Au3Pt3WMo [I4mm] by revPBE (remark: doubtful: it includes the strain energy of another functional's geometry) → E_mix (ref. Mo2Pt3Au3 and W2Pt3Au3, both P4mm) -3.222 meV atom⁻¹